DFT results

PET-OMAD-S (machine-learned potential) predicts that N1 Sn1 Sr1 [P4/nmm, #129] has a C44 of 40.50 GPa, an isotropic Poisson ratio (VRH) of 0.233, a polycrystalline longitudinal sound velocity of 4.525 km s⁻¹, an aggregate shear-wave velocity VS of 2.670 km s⁻¹ and a Debye temperature (elastic) of 321.6 K.